Simulation summary

We ran r²SCAN on monoclinic O9Sb2Te3 (space group #14) and found that its self-trapped hole (STH) level above E_v is 2.11 eV and its self-trapping energy E_ST of a hole is 0.93 eV.

When orthorhombic B4O7Sr (space group #31) is calculated with r²SCAN, the self-trapped hole (STH) level above E_v is 2.49 eV and the self-trapping energy E_ST of a hole is 1.018 eV.

We ran r²SCAN on trigonal Na2O9Sn4 (space group #165) and found that its self-trapped hole (STH) level above E_v is 1.75 eV, its self-trapping energy E_ST of a hole is 0.72 eV and its O-centered hole polaron level depth is 1.75 eV.

We ran r²SCAN on AlGeO3 (space group P-31m) and found that its self-trapped hole (STH) level above E_v is 1.15 eV, its self-trapping energy E_ST of a hole is 0.23 eV and its O-centered hole polaron level depth is 0.00 eV.

We ran r²SCAN on cubic CaO2 (space group #205) and found that its self-trapped hole (STH) level above E_v is 2.71 eV and its self-trapping energy E_ST of a hole is 1.174 eV.

We ran r²SCAN on HP-Bi2O3 and found that its self-trapped hole (STH) level above E_v is 0.99 eV and its self-trapping energy E_ST of a hole is 0.25 eV.

When orthorhombic Al2O5Sn (space group #63) is calculated with r²SCAN, the self-trapped hole (STH) level above E_v is 2.74 eV and the self-trapping energy E_ST of a hole is 1.10 eV.

We ran r²SCAN on double perovskite Ba2O6WZn and found that its self-trapped hole (STH) level above E_v is 1.59 eV, its self-trapping energy E_ST of a hole is 0.47 eV and its O-centered hole polaron level depth is 1.59 eV.

We ran r²SCAN on monoclinic B5Na3O8S (space group #14) and found that its self-trapped hole (STH) level above E_v is 2.26 eV and its self-trapping energy E_ST of a hole is 0.88 eV.

When orthorhombic O5TiY2 (space group #62) is calculated with r²SCAN+rVV10, the self-trapped hole (STH) level above E_v is 1.80 eV and the self-trapping energy E_ST of a hole is 0.63 eV.

We ran r²SCAN on cubic O6ScY3 (space group #206) and found that its self-trapped hole (STH) level above E_v is 1.46 eV, its self-trapping energy E_ST of a hole is 0.50 eV and its O-centered hole polaron level depth is 1.46 eV.

When monoclinic O5TeZn2 (space group #15) is calculated with r²SCAN, the self-trapped hole (STH) level above E_v is 1.45 eV and the self-trapping energy E_ST of a hole is 0.426 eV.

When BaCaI4 (space group P2/c) is calculated with r²SCAN+rVV10, the self-trapped hole (STH) level above E_v is 1.51 eV and the self-trapping energy E_ST of a hole is 0.477 eV.

When triclinic CeHf7O16 (space group #1) is calculated with r²SCAN, the self-trapped hole (STH) level above E_v is 1.65 eV and the self-trapping energy E_ST of a hole is 0.65 eV.

When Ag(C4H6N2S)(NO3) (space group P-1) is calculated with r²SCAN+rVV10, the self-trapped hole (STH) level above E_v is 1.75 eV and the self-trapping energy E_ST of a hole is 0.802 eV.

We ran r²SCAN+rVV10 on monoclinic C2F4O4S (space group #14) and found that its self-trapped hole (STH) level above E_v is 2.57 eV and its self-trapping energy E_ST of a hole is 1.206 eV.

We ran r²SCAN+rVV10 on SrCd2Cl6 (space group P-31m) and found that its self-trapped hole (STH) level above E_v is 2.67 eV, its self-trapping energy E_ST of a hole is 0.91 eV and its energy barrier for small-polaron hopping of holes is 0.148 eV.

We ran r²SCAN on Sr2La2O5 (space group Cmce) and found that its self-trapped hole (STH) level above E_v is 1.43 eV, its self-trapping energy E_ST of a hole is 0.42 eV and its O-centered hole polaron level depth is 1.43 eV.

We ran r²SCAN+rVV10 on Ba2ZnS3 (space group Pnma) and found that its self-trapped hole (STH) level above E_v is 0.44 eV and its self-trapping energy E_ST of a hole is 0.07 eV.

We ran r²SCAN on rhombohedral Ca3GeN3 (space group #148) and found that its self-trapped hole (STH) level above E_v is 0.74 eV and its self-trapping energy E_ST of a hole is 0.23 eV.

When orthorhombic Ca2O4Pb (space group #55) is calculated with r²SCAN+rVV10, the self-trapped hole (STH) level above E_v is 0.64 eV and the self-trapping energy E_ST of a hole is 0.19 eV.

We ran r²SCAN+rVV10 on monoclinic CN2Na2 (space group #12) and found that its self-trapped hole (STH) level above E_v is 1.27 eV and its self-trapping energy E_ST of a hole is 0.50 eV.

When Li2PbO3 (space group C2/c) is calculated with r²SCAN, the self-trapped hole (STH) level above E_v is 1.29 eV and the self-trapping energy E_ST of a hole is 0.359 eV.

We ran r²SCAN on rhombohedral BaCa6O17P4 (space group #166) and found that its self-trapped hole (STH) level above E_v is 2.68 eV and its self-trapping energy E_ST of a hole is 1.34 eV.